## lead selenide (100) grown on ruthenium diphosphide (101)
r²SCAN+rVV10 results
interface separation energy: 1.09 J/m2
shortest interatomic distance across the interface: 2.72 Å
interface dipole: -0.944 eV

## bismuth oxyfluoride (001) grown on cubic zinc sulfide (100)
r²SCAN+rVV10 results
interface separation energy: 0.675 J/m2
shortest interatomic distance across the interface: 2.24 Å
interface dipole: -1.03 eV